ωB97M-V/SMD//B3LYP-D4 predicts that the second transition state in the aqueous oxidation of the Si-H bond of Si(SiH3)2(OH)-H (a cluster model of silicon) by H2O2 with F⁻ (3 further explicit waters, etchant at 1 mol/L, its parts already together, multistep oxidation; at this point: H-O forms, Si-H breaks, O-O breaks and H transfer) has a Wiberg bond index of the Si–H bond to the leaving group of 0.57, an IAO charge on the central Si atom of 0.88 e and a partial charge on the leaving hydrogen from intrinsic atomic orbital analysis of -0.19 e. r2SCAN meta-GGA gives Sn substituting for Co at the coincidence interface of Si-terminated CoSi2(111) with β-Si3N4(0001) (1 solute per 0.49 nm², 4:1 surface unit cell match, twist angle 0°, Si3N4 strain -1.2% and -1.2%) (remark: not checked against measurements; an idealized interface, with no sites tried inside the Si3N4; depends on the coverage, as the cell is narrow) a ΔE_seg for the lowest-energy segregation site, bulk CoSi2 substitutional reference (negative = attractive) of -1.61 eV. PBE0-D4//rev-vdW-DF2 predicts that the sublimation 1/2 Er2(OtBu)2(C5H5)4(s) → ErC14H19O(g) (molecular crystal, space group P21/c, 2 formula units per primitive cell) (remark: the same calculation in rev-vdW-DF2 missed its lab check on differences between like compounds) has a static energy of sublimation ΔE_sub, phonons and molecular vibrations excluded of 167.2 kJ mol⁻¹ and a ΔH_subl at T = 298 K of 157.9 kJ mol⁻¹. transition-state theory on RPBE with r2SCAN+rVV10's prefactor gives a single nitrogen atom on the (100) face of tantalum (remark: the same calculation in r2SCAN+rVV10 missed its lab check on barriers) a k_hop per path along the easiest direction (T = 25 °C) of 4.5e-10 s⁻¹, a k_hop per path along the easiest direction (T = 100 °C) of 1.4e-05 s⁻¹, a k_hop per path along the easiest direction (T = 250 °C) of 1.8 s⁻¹ and a k_hop per path along the easiest direction (T = 400 °C) of 1200 s⁻¹. PBEsol on rescaled r2SCAN geometries gives a freestanding 1.03 nm thick membrane with (0001) surface orientation, made of trigonal Pd2Al3 [P-3m1, trigonal] (10 atomic layers thick, terminated on each side by Al 1.02 Å above the next Pd plane before relaxation, current in the [1-100] direction at 300 K) (remark: not checked against measurements) a ballistic conductance per width G/W at -0.2 eV relative to the Fermi level of 8.02 G₀/nm, a ballistic conductance per width G/W at -0.1 eV relative to the Fermi level of 7.06 G₀/nm, a ballistic conductance per width G/W at +0.1 eV relative to the Fermi level of 7.07 G₀/nm and a ballistic conductance per width G/W at +0.2 eV relative to the Fermi level of 7.08 G₀/nm. RPBE ΔSCF on r2SCAN+rVV10 geometries predicts that a surface Al atom (bonded to 6 Ru and 4 Al, and to 2 C of the adsorbate; 0.2 Å below the adsorbate-free surface's top heavy atom) beside intact adsorbed (benzene)(1,3-cyclohexadiene)ruthenium on clean RuAl(110) surface (θ = 1.00 nm⁻²) (remark: its lab check passed, but had no case like this; partly dissociated, with a bond stretched by over 18%; its calibration, in a metal, may not carry over; at best metastable, as a reacted form is lower) has an Al 2p3/2 BE (vs. EF, one-point calibration to experiment) of 72.11 eV. RPBE//rev-vdW-DF2 predicts that Rh(EtCp)(cod) adsorbed on Rh(111) precovered with 5.7 NH per nm² (1.57 nm² cell, cod: 1,5-cyclooctadiene) (remark: the same calculation in rev-vdW-DF2 missed its lab check on clean surfaces; it binds differently on the clean surface) has a ΔΔE_ads vs. clean surface (positive = weaker binding) of 0.09 eV. r2SCAN meta-GGA gives Mg at the coincidence interface of Rh(111) with bcc Ta(110) (one solute atom per 0.75 nm², matched at 6:5 surface cells, rotated by 19.5°, Ta strained by -0.4% and -2.4%) (remark: not checked against measurements; an idealized interface, with no sites tried inside the Ta; the host has moments that may be an artifact; the conductor would break within itself first) a free-surface segregation energy E_seg (substitutional site in bulk Rh → Ta fracture surface, negative if bound) of 0.39 eV. DD-PBE0 on HSE06 geometries gives substitutional magnesium on the gallium site paired with substitutional zinc on the gallium site in GaP (gallium phosphide) (charge -1, spin 1/2, about Cs symmetry, nucleus: P with 3 Ga at 2.33 to 2.35 Å and 1 Mg at 2.48 Å, 4.05 Å from the atom with the most spin) (remark: probably depends on the cell's size; the isotropic part lacks core polarization) an isotropic ³¹P hyperfine coupling constant of 19.5 MHz and a b(³¹P) (A∥ = a + 2b) of 20.0 MHz. optB86b-vdW on r2SCAN geometries predicts that substitutional germanium on the nickel site in cubic NiSi2 (nickel disilicide) [Fm-3m, cubic] (remark: not checked against measurements) has a defect formation energy of dissolved Ge, chemical potentials fixed by bulk Ge and bulk Ni of 3.69 eV. PBEsol on r2SCAN+rVV10 geometries gives a slab model of the monoclinic Hf0.5Zr0.5O2 (110) surface (P21/c, free-standing, 8 cation layers) (Hf/Zr/Hf/Zr plane sequence, 1 O replaced per side per 38 Å² cell, with 2 Cl for every O removed) (remark: not checked against measurements) a surface energy γ (mean of both faces, relative to the crystal and free HCl and H2O at 0 K) of 0.6 J/m2, an energy above the monoclinic bulk (space group P21/c), with HCl and H2O referenced to the free molecules at 0 K of 179.1 meV per cation, an energy of the uncleaved crystal above the bulk monoclinic phase (space group P21/c) of 0.1 meV per cation, a ΔE_rxn per O exchanged for 2 Cl (clean-slab reference, HCl consumed, H2O formed, negative if favored) of -2.026 eV and an abs(E_vac(top face) − E_vac(bottom face)) of 0.13 eV. B3LYP-D4/C-PCM gives the third transition state in the aqueous cleavage of the Si-N bond of Si(OH)F2-NHSiH3 (a cluster model of silicon nitride) by H2PO4⁻ (3 further explicit waters, etchant at 1 mol/L, associative path; at this point: Si-N breaks) a Si(central)–N(leaving) bond length of 2.497 angstrom and an imaginary frequency (absolute value) of 145 cm⁻¹.